First-principles data

## arsenic vacancy (V_As) close to the interface of gallium-terminated GaAs(001) with Al₂O₃, interface 1 (Al₂O₃ on the upper cation-terminated (001) face of GaAs), 1.7 Å into GaAs, bonded to 4 Ga
TASK results
remark: one site in one model; a metastable level in HSE06; the defect moves or rebonds away from this site; includes a wider rearrangement of the stack; a lower state of another sort isn't counted; not converged with the cell's size; the same calculation in HSE06 missed its lab check
defect transition level (+1/0) above EV of GaAs: 0.93 eV